With HSE06, we obtain for Mo at the Fe position (MoFe) in tetragonal Zr5Fe2Pd (I4/mcm) (1 of 8 replaced) a substitution energy E_sub of -0.40 eV. With PBEsol, we obtain for Ag substituting for Au in AuCu5Zn2 (Pbam) (1 in 4) a substitution energy E_sub of 0.48 eV. With PBEsol, we obtain for Cd at the Ag position (CdAg) in rhombohedral AgInSe2 (R-3m) (1 of 7 replaced) a substitution energy E_sub of -0.95 eV. With PBEsol, we obtain for Co at the Zn position (CoZn) (site 2 of 5) in monoclinic ZnS (Cm) (1 of 15 replaced) a substitution energy E_sub of 1.67 eV. With MS-PBEl, we obtain for Bi at the S position (BiS) in 1T-TiS2 (1 of 18 replaced) (remark: doubtful: it includes the strain energy of another functional's geometry) a substitution energy E_sub of 2.13 eV. Calculations on C substituting for N (site 1 of 2) in Ti8N3O (C2/m) (1 in 9) with PET-OMat-S (machine-learned potential) yield a substitution energy E_sub of 1.86 eV. With PBEsol, we obtain for Cd at the Al position (CdAl) in cubic PdAl (P2_13) (1 of 16 replaced) a substitution energy E_sub of 1.58 eV. Calculations on Sb at the Se position (SbSe) (site 4 of 5) in trigonal HfPt3Se5Te3 (P3m1) (1 of 15 replaced) with r²SCAN+D3(BJ) yield a substitution energy E_sub of 0.04 eV. With LDA, we obtain for V substituting for Ge in Hf3Ge2 (P4/mbm) (1 in 12) (remark: doubtful: it includes the strain energy of another functional's geometry) a substitution energy E_sub of 2.79 eV. Calculations on Mn at the Co position (MnCo) in tetragonal SrIrCoSi2 (I-4m2) (1 of 5 replaced) with MACE-MPA-0 (machine-learned potential) yield a substitution energy E_sub of 0.47 eV. Calculations on Se at the S position (SeS) (next to 4 Cd) in tetragonal ordered Cd0.8Zn0.2S0.8Te0.2 (I-4m2) (1 of 12 replaced) with PBEsol yield a substitution energy E_sub of 0.15 eV. Calculations on Cl at the S position (ClS) (site 2 of 3) in trigonal ordered Mg0.5Cd0.5S0.75Se0.25 (P3m1) (1 of 12 replaced) with r2SCAN yield a substitution energy E_sub of 1.41 eV. With PBEsol, we obtain for Ir substituting for W in WO3 (P-421m) (1 in 8) a substitution energy E_sub of 7.23 eV. With optPBE-vdW, we obtain for Co at the Mg position (CoMg) in cubic Mg6Si2N (Fm-3m) (1 of 48 replaced) (remark: doubtful: it includes the strain energy of another functional's geometry) a substitution energy E_sub of 1.05 eV. Calculations on Au at the Pt position (AuPt) (site 1 of 2) in cubic Ti6Pt7Al16 (Fm-3m) (1 of 7 replaced) with MACE-MPA-0 (machine-learned potential) yield a substitution energy E_sub of 1.88 eV. With PBEsol, we obtain for Sn at the Pb position (SnPb) in β-PbO2 (P4_2/mnm) (1 of 8 replaced) a substitution energy E_sub of -2.42 eV. With r²SCAN+D3(BJ), we obtain for Al at the Sn position (AlSn) in trigonal HfTaSnSe6 (P3m1) (1 of 4 replaced) a substitution energy E_sub of -0.96 eV. Calculations on Lu substituting for Au (next to 10 Au and 2 Sn) in Au5Sn (R32) (1 in 20) with MACE-MPA-0 (machine-learned potential) yield a substitution energy E_sub of -2.50 eV. Calculations on N at the S position (NS) (site 4 of 5) in monoclinic Sn3PtS7Se (Cm) (1 of 14 replaced) with r2SCAN yield a substitution energy E_sub of 2.86 eV. With MACE-MPA-0 (machine-learned potential), we obtain for Hg substituting for Zn in MgCdZn2S4 (I-42m) (1 in 8) a substitution energy E_sub of 1.41 eV. With BEEF-vdW, we obtain for Ga at the B position (GaB) in orthorhombic PdNi2B (Cmcm) (1 of 6 replaced) a substitution energy E_sub of 0.50 eV. Calculations on Se substituting for P (site 2 of 2) in La4P3F (Cmmm) (1 in 12) with r²SCAN+rVV10 (remark: doubtful: the cells may differ in a second way, such as a distortion that only some of them made, so their differences needn't come from the stated change) yield a substitution energy E_sub of -0.89 eV. With PET-OMat-S (machine-learned potential), we obtain for Au at the Pd position (AuPd) in orthorhombic MnFe5PtPd (Amm2) (1 of 4 replaced) (remark: doubtful: it relaxed to a cell whose proportions differ from the given one's by over 8%) a substitution energy E_sub of 0.38 eV. Calculations on In at the Al position (InAl) (4-fold site) in monoclinic CaPtAl4 (P2_1/m) (1 of 16 replaced) with HSE06 (remark: doubtful: it includes the strain energy of another functional's geometry) yield a substitution energy E_sub of 0.70 eV.